First-principles data

- LaCu₂Si₂ (space group I4/mmm, no. 139), (100) surface, t_film = 6.2 Å: PBEsol average nearest-neighbor distance ⟨d_NN⟩ 2.508 angstrom, distance between the top and bottom atomic planes of the slab 4.294 angstrom, shortest interatomic distance 2.342 angstrom
- Cd₃SSeTe (space group Imm2, no. 44), (010) surface, t_film = 4.4 Å: PBE average nearest-neighbor distance ⟨d_NN⟩ 2.586 angstrom, distance between the top and bottom atomic planes of the slab 4.252 angstrom, shortest interatomic distance 2.473 angstrom
- NiCoPtAl₃ (space group P4mm, no. 99), (110) surface, t_film = 8.1 Å: PBE average nearest-neighbor distance ⟨d_NN⟩ 2.480 angstrom, distance between the top and bottom atomic planes of the slab 6.404 angstrom, shortest interatomic distance 2.381 angstrom
- HfNi₂Si₂ (space group I4/mmm, no. 139), (100) surface, t_film = 5.6 Å: PBEsol average nearest-neighbor distance ⟨d_NN⟩ 2.323 angstrom, distance between the top and bottom atomic planes of the slab 4.159 angstrom, shortest interatomic distance 2.175 angstrom
- ordered W₀.₅Mo₀.₅ (space group Pmmm, no. 47), (001) surface, t_film = 15.6 Å: PBEsol average nearest-neighbor distance ⟨d_NN⟩ 2.678 angstrom, distance between the top and bottom atomic planes of the slab 13.22 angstrom, shortest interatomic distance 2.633 angstrom
- HfNiSi₂ (space group Pmn2₁, no. 31), (100) surface, t_film = 3.9 Å: PBE average nearest-neighbor distance ⟨d_NN⟩ 2.411 angstrom, distance between the top and bottom atomic planes of the slab 2.330 angstrom, shortest interatomic distance 2.301 angstrom
- wurtzite mercury telluride, (11-20) surface, t_film = 6.9 Å: PBEsol average nearest-neighbor distance ⟨d_NN⟩ 2.765 angstrom, distance between the top and bottom atomic planes of the slab 4.940 angstrom, shortest interatomic distance 2.747 angstrom
- HfPtSi (space group Pnma), (110) surface, 6.7 Å film: PBEsol average nearest-neighbor distance ⟨d_NN⟩ 2.475 angstrom, distance between the top and bottom atomic planes of the slab 5.917 angstrom, shortest interatomic distance 2.324 angstrom
- RuMnO₄ (space group Cmmm, no. 65), (010) surface, t_film = 6.4 Å: PBE (remark: doubtful) average nearest-neighbor distance ⟨d_NN⟩ 1.902 angstrom, distance between the top and bottom atomic planes of the slab 5.960 angstrom, shortest interatomic distance 1.863 angstrom
- molybdenum mononitride (MoN) (space group I4/mmm, no. 139), (110) surface, t_film = 4.0 Å: PBEsol average nearest-neighbor distance ⟨d_NN⟩ 1.955 angstrom, distance between the top and bottom atomic planes of the slab 2.103 angstrom, shortest interatomic distance 1.955 angstrom
- ordered Zr₀.₅Ti₀.₅SnSe₄ (space group P2/m, no. 10), freestanding sheet, thickness of 2 layers: PBE+D3(BJ) average nearest-neighbor distance ⟨d_NN⟩ 2.640 angstrom, thickness t measured between outermost atomic centres 9.454 angstrom, average interlayer spacing 6.049 angstrom
- WRuO₄ (space group Cmmm, no. 65), (010) surface, t_film = 13.7 Å: PBEsol average nearest-neighbor distance ⟨d_NN⟩ 1.944 angstrom, distance between the top and bottom atomic planes of the slab 13.00 angstrom, shortest interatomic distance 1.921 angstrom
- δ-dinickel silicide, (100) surface, t_film = 5.0 Å: PBE average nearest-neighbor distance ⟨d_NN⟩ 2.309 angstrom, distance between the top and bottom atomic planes of the slab 4.088 angstrom, shortest interatomic distance 2.260 angstrom
- ordered Sn₀.₅Ge₀.₅Te (space group Cm, no. 8), (010) surface, t_film = 6.4 Å: PBEsol average nearest-neighbor distance ⟨d_NN⟩ 2.752 angstrom, distance between the top and bottom atomic planes of the slab 4.275 angstrom, shortest interatomic distance 2.566 angstrom
- Y₂ScNbO₇ (space group Cm, no. 8), (010) surface, t_film = 9.6 Å: PBE average nearest-neighbor distance ⟨d_NN⟩ 1.960 angstrom, distance between the top and bottom atomic planes of the slab 8.266 angstrom, shortest interatomic distance 1.820 angstrom
- gallium bismuthide (GaBi) (space group P4/nmm, no. 129), (001) surface, t_film = 4.7 Å: PBEsol average nearest-neighbor distance ⟨d_NN⟩ 2.907 angstrom, distance between the top and bottom atomic planes of the slab 3.457 angstrom, shortest interatomic distance 2.907 angstrom
- rutile tin dioxide, (100) surface, t_film = 9.7 Å: PBE average nearest-neighbor distance ⟨d_NN⟩ 2.051 angstrom, distance between the top and bottom atomic planes of the slab 9.384 angstrom, shortest interatomic distance 2.021 angstrom
- ordered YSc₀.₅In₀.₅N₂ (space group Cm, no. 8), (010) surface, t_film = 5.1 Å: PBE average nearest-neighbor distance ⟨d_NN⟩ 2.204 angstrom, distance between the top and bottom atomic planes of the slab 3.456 angstrom, shortest interatomic distance 1.985 angstrom
- LiZnP (space group F-43m), (110) surface, 6.1 Å film: PBE average nearest-neighbor distance ⟨d_NN⟩ 2.436 angstrom, distance between the top and bottom atomic planes of the slab 4.449 angstrom, shortest interatomic distance 2.367 angstrom
- GaTeCl (space group Pnnm, no. 58), freestanding sheet, thickness of 2 layers: PBE+D3(BJ) average nearest-neighbor distance ⟨d_NN⟩ 2.367 angstrom, thickness t measured between outermost atomic centres 12.38 angstrom, average interlayer spacing 7.198 angstrom
- In2GaAs3 (space group P3m1), (11-20) surface, 6.3 Å film: PBEsol average nearest-neighbor distance ⟨d_NN⟩ 2.541 angstrom, distance between the top and bottom atomic planes of the slab 4.847 angstrom, shortest interatomic distance 2.437 angstrom
- Ru₂Pt₂NiAl₅ (space group P4mm, no. 99), (110) surface, t_film = 8.7 Å: PBE average nearest-neighbor distance ⟨d_NN⟩ 2.528 angstrom, distance between the top and bottom atomic planes of the slab 6.849 angstrom, shortest interatomic distance 2.385 angstrom
- h-MgO (space group P63/mmc), (11-20) surface, 3.5 Å film: PBE average nearest-neighbor distance ⟨d_NN⟩ 1.970 angstrom, distance between the top and bottom atomic planes of the slab 1.771 angstrom, shortest interatomic distance 1.970 angstrom
- keatite (silica), (001) surface, t_film = 9.1 Å: PBEsol average nearest-neighbor distance ⟨d_NN⟩ 1.611 angstrom, distance between the top and bottom atomic planes of the slab 9.158 angstrom, shortest interatomic distance 1.523 angstrom
- InSb2Se4Br (space group C2/m), sheet, 2 layers: PBE+D3(BJ) average nearest-neighbor distance ⟨d_NN⟩ 2.691 angstrom, thickness t measured between outermost atomic centres 10.14 angstrom, average interlayer spacing 5.854 angstrom
- Co₂Ni₂Cu, (001) slab, ~12 Å thick, indexed on the ordered crystal's axes, outermost Co replaced by Ir: PBEsol average nearest-neighbor distance ⟨d_NN⟩ 2.442 angstrom, thickness t measured between outermost atomic centres 11.39 angstrom, distance from a substituted site to the nearest host atom in the film 2.470 angstrom
- Sb₂TeS₂, freestanding sheet: LDA average nearest-neighbor distance ⟨d_NN⟩ 2.657 angstrom, thickness t measured between outermost atomic centres 5.622 angstrom, a-axis length 3.925 angstrom, b-axis lattice constant 10.28 angstrom, mean nearest-neighbour (NN) distance of tellurium for a coordination number of 3 3.018 angstrom, mean nearest-neighbour (NN) distance of sulfur for a coordination number of 3 2.640 angstrom
- LaSeBr (space group Pnma, no. 62), (010) surface, t_film = 4.5 Å: PBE average nearest-neighbor distance ⟨d_NN⟩ 2.964 angstrom, distance between the top and bottom atomic planes of the slab 3.092 angstrom, shortest interatomic distance 2.874 angstrom
- 3R-MoS2 (space group R3m), sheet, 1 layer: PBE+D3(BJ) average nearest-neighbor distance ⟨d_NN⟩ 2.402 angstrom, thickness t measured between outermost atomic centres 3.135 angstrom, a-axis length 3.152 angstrom
- rock-salt zinc oxide, (110) surface, t_film = 7.7 Å: PBE average nearest-neighbor distance ⟨d_NN⟩ 2.087 angstrom, distance between the top and bottom atomic planes of the slab 6.001 angstrom, shortest interatomic distance 2.063 angstrom
- MoGeSi (space group I4mm), (110) surface, 9.2 Å film: PBEsol average nearest-neighbor distance ⟨d_NN⟩ 2.554 angstrom, distance between the top and bottom atomic planes of the slab 7.086 angstrom, shortest interatomic distance 2.502 angstrom
- MgZr3 (space group Pm-3m), (111) surface, 5.1 Å film: PBEsol average nearest-neighbor distance ⟨d_NN⟩ 2.929 angstrom, distance between the top and bottom atomic planes of the slab 2.884 angstrom, shortest interatomic distance 2.879 angstrom